Within r2SCAN, the Pt-Zn compound PtZn3 (Pmmn) is found to have a partial DOS of Pt 5d states at EF per eV and Pt atom of 0.21 and a partial DOS of Zn 3d states at EF per eV and Zn atom of 0.007.